First-principles data

LAK on r2SCAN geometries run on a-In–Ga–Zn–O with cation ratio In:Ga:Zn = 1:4:1, 12 In atoms, defect-free, quenched sample 6 (remark: such values missed their lab check, which had only other elements; a learned potential made the glass) finished: mean size of the quadrupole coupling C_Q of ¹¹⁵In (over all) = 176 MHz, mean size of the quadrupole coupling C_Q of ¹¹⁵In (over the 6 bonded to 5 O) = 186 MHz, mean size of the quadrupole coupling C_Q of ¹¹⁵In (over the 4 bonded to 6 O) = 160 MHz
r2SCAN+rVV10 run on otherwise H-terminated Si(001)-2×1, band of the Si-H stretch of SiH bonded to Ge and two Si (one mode per cell) at the reacting site after the step Ge2H6(g) → Ge2H5* + H* (at the two atoms of one dimer (bare Si and bare Ge)), 2.4 nm² cell (remark: the product may have lower forms) finished: harmonic wavenumber = 2158 cm-1, anharmonic wavenumber (Morse estimate) = 2077 cm-1, harmonic wavenumber with D in place of H = 1552 cm-1
PBEsol on r2SCAN geometries run on RuSi [Pm3̄m], In diffusion via vacancies, on Si's site, paired with a vacancy of Si (remark: not checked against measurements; activation energies built on it missed their lab check) finished: migration barrier (in all three dimensions) = 2.34 eV, top of the highest hop in which the guest moves (above the lowest guest-vacancy pair) = 2.34 eV
B3LYP-D4/C-PCM run on the first transition state in the aqueous cleavage of the Si-H bond of Si(SiH3)F2-H (a cluster model of silicon) by water (helped by H3PO4), 3 further explicit waters, etchant at 1 mol/L, associative path; at this point: Si-O forms and H transfer finished: Si-H distance (bond to the leaving group) = 1.480 Å, magnitude of the imaginary frequency = 508 cm-1, Si-O distance (forming bond) = 1.889 Å, angle between the forming bond and the bond to the leaving group = 88 degrees
optB86b-vdW on r2SCAN geometries run on ZrSi2 [Cmcm], dissolved Ca, rich limits set by the pure elements or spontaneous vacancies, ignoring other compounds (remark: the same calculation in r2SCAN missed its lab check) finished: equilibrium activation energy of diffusion by Si vacancies, from its most stable site (Zr-rich) = 0.68 eV, equilibrium activation energy of diffusion by Si vacancies, from its most stable site (Si-rich) = 4.14 eV
r2SCAN+rVV10 run on short-circuited Ru(0001)/Pca2_1-Hf₀.₅Zr₀.₅O₂(111)/Ru(0001) heterostructure, 6 cation planes thick, ordered alloy, hcp Ru strained to fit the film, abrupt single-domain model, polarization counted from cubic fluorite, with Sc in place of all the outermost cations and 1/2 O removed for each outermost cation at its top interface, polarized toward the top interface (remark: the same calculation in HSE06 missed its lab check) finished: electron barrier (interface that the polarization points away from) = 1.80 eV, electron barrier (interface that the polarization points toward) = 2.12 eV, hole barrier (interface that the polarization points away from) = 2.75 eV, hole barrier (interface that the polarization points toward) = 2.44 eV
DD-PBE0 on HSE06 geometries run on alpha-quartz SiO2 [P3221], Ge on Si's site next to interstitial Li, charge 0, spin 1/2, about C1 symmetry, nucleus: Ge with 4 O at 1.78 to 2.01 Å, part of the defect and with the most spin (remark: this charge is never the stable one; the isotropic part lacks core polarization) finished: isotropic ⁷³Ge hyperfine coupling a = -842 MHz, axial ⁷³Ge hyperfine coupling b (A∥ = a + 2b) = -14.5 MHz
LAK on r2SCAN geometries run on non-crystalline In-Zn oxide of metal composition In:Zn = 5:1, In atom (with a share of the trapped electrons; neighbours O at 2.05, 2.06 and 2.43 Å; nearest metal In at 2.91 Å; 2.26 Å from the defect) at an O vacancy (charge 0; the missing O was bonded to 3 In; nearest metals In at 2.3 Å, In at 2.3 Å, In at 2.4 Å, In at 2.8 Å and In at 3.2 Å) (remark: such values missed their lab check, which had only other elements; a learned potential made the glass) finished: quadrupole coupling C_Q of ¹¹⁵In = 451 MHz, field-gradient asymmetry η = 0.25
PBE0-D3(BJ)/SMD//B3LYP-D4 run on aqueous-phase oxidation by H₂SO₅ of the Si-H bond in silicon modeled as a SiH₂(SiH₃)-H cluster, 3 further explicit waters, etchant at 1 mol/L, its parts already together, one-step oxidation (remark: this method missed its lab check) finished: Gibbs energy of the reactant complex relative to the separated reactants (25 °C) = 31.6 kJ/mol, Gibbs energy of the transition state relative to the separated reactants (Si-O forms, H-O forms, Si-H breaks, O-O breaks and H transfer, 25 °C) = 112.0 kJ/mol, Gibbs energy of the product complex relative to the separated reactants (25 °C) = -401.3 kJ/mol
RPBE//rev-vdW-DF2 run on Si₃H₈(ads) → SiH₃SiHSiH₃(ads) + H(ads) on C54 TiSi₂(111) (Si termination, N(CH₃)₂ precoverage 3.7 nm⁻²), 1.36 nm² cell (remark: the layer rearranges into a higher form than its reference, and a lower one may exist; it binds differently on the clean surface; the clean surface's value is doubtful) finished: energy of the transition state less that on the clean surface, both relative to the gas = 1.55 eV
r2SCAN+rVV10 with HSE06 band edges run on antimonselite (Sb₂Se₃), O at the Se position, on the 4c site with 3 Sb neighbours at a mean 2.76 Å, with the pure elements as reservoirs (remark: a lower state may be missing; not checked against measurements) finished: formation energy with Fermi level in mid gap = -1.13 eV, most stable charge with Fermi level in mid gap = 0.00 e
r2SCAN ΔSCF on r2SCAN+rVV10 geometries run on α-Al₂O₃ (0001) (hydroxylated, bridging OH: 15.3 nm⁻²), C atom (in C10H24N3W; bonded to 3 H and C; one of 6 alike) of the adsorbed product of the step O-H* + W(NtBu)2(NMe2)2 → O-W(NtBu)2(NMe2)* + HNMe2, coverage 0.73 per nm² (remark: not checked against measurements; the product may have lower forms) finished: core-level C 1s binding-energy shift (relative to C bonded to 3 H and C in gaseous W(NtBu)2(NMe2)2) = -1.29 eV, initial-state part of the C 1s shift (relative to C bonded to 3 H and C in gaseous W(NtBu)2(NMe2)2) = -0.57 eV, final-state (screening) part of the C 1s shift (relative to C bonded to 3 H and C in gaseous W(NtBu)2(NMe2)2) = -0.72 eV
r2SCAN+rVV10 run on clean GaAs(110) surface, surface Ga atom (bonded to 3 As, and to Cl of the adsorbate; 0.2 Å below the adsorbate-free surface's top heavy atom) beside reacted Cl2 (split into Cl (on As) and Cl (on Ga)), coverage 0.74 per nm² (remark: other products may be lower) finished: shortest bond length Ga-As = 2.42 Å, longest bond length Ga-As = 2.56 Å, bond length Ga-Cl (to the adsorbate) = 2.18 Å
HSE06 run on monoclinic HfO2 [P21/c], In on Hf's site next to Sn on Hf's site, charge 0, spin 1/2, about C1 symmetry, nucleus: O with 2 Hf at 2.01 to 2.04 Å and 1 In at 2.20 Å, 2.8 Å from the atom with the most spin (remark: a lower, rearranged state exists) finished: principal ¹⁷O hyperfine value (smallest in size) = 1.61 MHz, principal ¹⁷O hyperfine value (middle in size) = 1.66 MHz, principal ¹⁷O hyperfine value (largest in size) = -11.5 MHz, core-polarization part of the isotropic ¹⁷O hyperfine coupling = 3.40 MHz
rev-vdW-DF2//r2SCAN+rVV10 run on Si₀.₅Ge₀.₅(100)-2×1 with one H saturating the dangling bond of each dimer atom, etch step (*Ge)GeH3 + *Ge-H → *Ge + *Ge + GeH4(g) (GeH4 leaving, with a neighbour's H; once the site has reacted with 2 H2), 1.22 nm² cell (remark: not checked against measurements; may include the relief of strain in an etched pit; one random arrangement of the alloy) finished: reaction energy (to the adsorbed products, before desorption) = 0.82 eV
LDA run on lanthanum-doped tetragonal Hf₀.₂₅Zr₀.₇₅O₂ (space group P42/nmc) with La on 12.5% of its cation sites and compensating vacancies on 3.12% of its O sites, stress-free, one quasi-random Zr21Hf7La4O62 cell (remark: not checked against measurements; the tetragonal cell is distorted, and is tetragonal only on average) finished: shortest edge of the pseudocubic cell = 5.113 Å, middle edge of the pseudocubic cell = 5.120 Å, longest edge of the pseudocubic cell = 5.125 Å
r2SCAN+rVV10 run on HfO₂:La (Pca2₁, 6.25% cation-site substitution, 1.56% of O sites vacant for charge balance), (111) film at +1% biaxial strain, one quasi-random Hf30La2O63 cell, uniform polarization reversal with oxygen crossing the cation planes, through Pbcm finished: volume per cation site (at the transition state) = 33.62 Å³, theoretical band gap (at the transition state) = 4.01 eV
r2SCAN run on pristine ruthenium (0001) surface, one impact of a neutral 50 eV Ar atom, incident along the normal, aimed at a point 0.1 Å from the middle of the widest gap between the top atoms, on a line that passes 1.46 Å from Ru at the top and 1.58 Å from Ru at the top, slab at 0 K, at the moment of the greatest force on the projectile (remark: not checked against measurements; one trajectory, not a mean) finished: potential energy (relative to the slab at rest and the projectile far away) = 25.10 eV
rev-vdW-DF2 run on the reaction CoH(PF3)4* + H* → Co(PF3)4* + H2* on Co/Si-terminated CoSi(100) precovered with 10.2 H per nm², 1.56 nm² cell finished: Co-H distance in the transition state (breaking bond) = 2.38 Å, H-H distance in the transition state (forming bond) = 0.92 Å, magnitude of the transition state's imaginary frequency (rigid slab) = 41 cm-1, net Bader charge on the adsorbate in the transition state = -0.60 e, zero-point correction to the forward barrier = -0.05 eV
PBE0-D3(BJ) on r2SCAN+rVV10 geometries run on amorphous AlN, reaction Al-N + H2S → Al-SH + H-N of one molecule with one Al-N bond, at one 1.97 Å bond picked as typical, with the attacked Al bonded to 4 N, and the leaving N to 4 Al at angles of 89°, 107° and 112° to the bond (remark: a learned potential made the glass) finished: theoretical gap of the cell at Γ (before the molecule comes) = 4.14 eV
harmonic transition-state theory on rev-vdW-DF2 run on *CH₃OH → *CH₂OH + *H on N(CH₃)₂*-precovered Mo(110), 4.5 N(CH₃)₂* nm⁻², 1.12 nm² cell (remark: this method missed its lab check on clean surfaces' barriers; the layer rearranges into a higher form than its reference, and a lower one may exist) finished: log10 of the forward rate constant in s⁻¹ (200 °C) = 7.1, log10 of the forward rate constant in s⁻¹ (300 °C) = 7.9, log10 of the forward rate constant in s⁻¹ (400 °C) = 8.5, log10 of the backward rate constant in s⁻¹ (300 °C, per site at unit coverages) = 4.7, log10 of the reaction probability per collision from the gas (300 °C, if the layer doesn't block it) = -5.5
PBEsol on HSE06 geometries run on Ge-I, interstitial Zn atom, at the measured lattice, charge +1, spin 1/2, about Td symmetry, nucleus: Ge with 4 Ge at 2.45 to 2.51 Å and 1 Zn at 2.87 Å, 2.87 Å from the atom with the most spin, mean of 6 alike (remark: probably depends on the cell's size) finished: net spin on the atom (in its Voronoi cell) = 0.012 electrons
harmonic transition-state theory on optB88-vdW//rev-vdW-DF2 run on the reaction Al(CH3CH(CH2)CH3)2(Cp)* → Al(CH3CH(CH2)CH3)2* + (Cp)* on Al-terminated NiAl(100) (remark: the same calculation in rev-vdW-DF2 missed its lab check on barriers; the barrier may be far too high, as the path may not begin at the reactant's lowest pose; the path may not begin at the reactant's pose) finished: log10 of the backward rate constant in s⁻¹ (300 °C, per site at unit coverages) = -3.8, log10 of the reaction probability per collision from the gas (300 °C) = 0.0
r2SCAN run on non-crystalline In-Ga oxide of metal composition In:Ga = 1:2, O atom (bonded to 1 In and 3 Ga; 3.43 Å from the defect) at an O vacancy (charge +2; the missing O was bonded to 2 In and 1 Ga; nearest metals Ga at 2.1 Å, In at 2.2 Å, In at 2.4 Å, Ga at 2.9 Å and Ga at 3.4 Å) (remark: not checked against measurements; a learned potential made the glass; without the cell's charged background, about 0.2 eV higher per unit of positive charge; with the core hole its sign may differ) finished: initial-state O 1s binding-energy shift (relative to its element's mean in the defect-free film) = -0.24 eV, initial-state O 1s binding-energy shift (relative to the same atom without the defect) = -0.35 eV